First-principles data

monoclinic Sn2AgCuN2O2 in Pm, on the lattice of CuAgGe2N2O2 by PBEsol+D3(BJ) → density of electronic states g(E) within roughly 0.2 eV on either side of the Fermi level 0.083 states/eV per atom